Calculated properties

1. thortveitite-type Cd2V2O7: r2SCAN bulk elastic modulus 95 GPa
2. Gd2OSe2 (Pnma, no. 62): r2SCAN bulk elastic modulus 71 GPa
3. Ni7PdSi8 (P-1): r2SCAN bulk elastic modulus 178 GPa
4. Si2Se3 (Pnma): r²SCAN+rVV10 bulk elastic modulus 27 GPa
5. ZrTa3N6 (P21/m): r2SCAN bulk elastic modulus 295 GPa
6. TiS (P63/mmc): r²SCAN+rVV10 bulk elastic modulus 150 GPa
7. Cu2SiO3 (Cmc21): r2SCAN bulk elastic modulus 67 GPa
8. intermetallic CaNiIn2 (Cmcm, no. 63): r²SCAN+rVV10 bulk elastic modulus 67 GPa